First-principles data

Task: estimate the r2SCAN meta-GGA result for the MnAu2Ag(100) surface (space group I-4m2) (6.0 Å thick film) (remark: doubtful).
Answer: electron spin polarization in an energy window around E_F -19.12 %

Task: estimate the TM result for the (111) surface of L12 Pt3In (space group Pm-3m) (9.2 Å film) (remark: doubtful: it includes the strain energy of another functional's geometry).
Answer: surface energy 1.79 J/m²

Q: What does HSE06 hybrid DFT give for Zr substituting for Ga in chalcopyrite AgGaS2 (space group I-42d) (10% Zr)?
A: The calculated largest gap near E_F is 1.750 eV, the calculated E_gap (HOMO-LUMO) is 0.500 eV, the total spin magnetic moment of the cell is 1 Bohr magnetons and the maximum atom-resolved spin moment is 0.526 Bohr magnetons.
Experiment gives undoped AgGaS2 (chalcopyrite, I-42d) a band gap of 2.69 eV (300 K, direct).

Q: What does HSE06+SOC give for a neutral K vacancy (6-fold site) in K2SnSe3 (space group P-1) (36-atom cell)?
A: The calculated largest gap near E_F is 1.327 eV, the calculated E_gap (HOMO-LUMO) is 1.327 eV, the total spin magnetic moment of the cell is 0.989 Bohr magnetons, the maximum atom-resolved spin moment is 0.276 Bohr magnetons and the maximum absolute local orbital moment is 0.002 Bohr magnetons.

Q: What does HSE06 hybrid DFT give for the In4GaP5(100) surface (space group I-4m2) (4.1 Å thick film)?
A: The ionisation energy is 5.80 eV.

Q: What does DFT-LDA give for the Ag4Sn(101) surface (space group I4/m) (3.5 Å thick film)?
A: The DOS within ~0.2 eV of E_F is 0.369 states/eV per atom.

Task: estimate the DFT (PBEsol) result for the LuNi(010) surface (space group Pnma) (8.0 Å thick film).
Answer: electron work function 3.75 eV

Q: What does DFT (PBEsol) give for the Cr4AlTe8(001) surface (space group F-43m) (11.1 Å thick film)?
A: The electron work function is 4.84 eV.

Task: estimate the optB88-vdW result for a neutral nitrogen vacancy (V_N) (next to 2 Ga and 2 In) in InGa3N4 (space group Pmm2) (supercell of 32 atoms) (remark: doubtful).
Answer: total spin magnetic moment of the cell 0.000 Bohr magnetons and maximum atom-resolved spin moment 0.000 Bohr magnetons

Task: estimate the r2SCAN+rVV10 result for cobalt substituting for platinum (Co_Pt) in Ti2Pt (space group I4/mmm) (1 out of 9).
Answer: energy of substitution 1.77 eV

Task: estimate the HSE06 hybrid DFT result for aluminum substituting for cadmium (Al_Cd) in chalcopyrite CdSnAs2 (space group I-42d) (1 out of 8) (remark: doubtful).
Answer: energy of substitution 0.22 eV

Task: estimate the DFT (PBEsol) result for germanium substituting for arsenic (Ge_As) in RuPdAs (space group F-43m) (1 out of 16).
Answer: DOS within ~0.4 eV of E_F 0.516 states/eV per atom

Q: What does DFT (PBEsol) give for a neutral platinum vacancy (V_Pt) in Co2Pt3Ni (space group P-3) (supercell of 36 atoms)?
A: The average outward relaxation of the first-neighbor shell around the defect is -0.058 Å and the maximum host-atom displacement is 0.120 Å.

Q: What does PET-OMAD-S (machine-learned potential) give for the Hf3GaN(110) surface (space group Cmcm) (9.5 Å thick film)?
A: The surface energy is 2.11 J/m².

Q: What does HSE06 hybrid DFT give for the Rb2VSe5(001) surface (space group C2) (4.9 Å thick film) (remark: not the ground state)?
A: The calculated E_g is 2.32 eV.

Q: What does MACE-MPA-0 (machine-learned potential) give for cadmium substituting for bismuth (Cd_Bi) in LaCu2BiO2Se2 (space group P4mm) (1 out of 4)?
A: The energy of substitution is 0.23 eV.